loss of Br⁺ from gas-phase InHBr2⁺ leaving neutral InHBr by ωB97M-V//ωB97X-D3(BJ) (remark: not checked against measurements) -> dissociation energy (T = 0 K) 5.22 eV
gas-phase dissociation RuH2F⁺ (rearranged) → RuH2⁺ (rearranged) + F by ωB97M-V//ωB97X-D3(BJ) (remark: not checked against measurements) -> dissociation energy (T = 0 K) 3.17 eV
the gas-phase dissociation TaF4(NCO)⁻ → TaF4 + NCO⁻ by ωB97M-V//ωB97X-D3(BJ) (remark: not checked against measurements) -> dissociation energy (T = 0 K) 2.56 eV
the gas-phase dissociation ZrCl4(NCMe)⁻ (in loosely held pieces) → ZrCl3(NCMe)⁻ + Cl, NCMe: acetonitrile by ωB97M-V//ωB97X-D3(BJ) (remark: not checked against measurements) -> dissociation energy (T = 0 K) 4.30 eV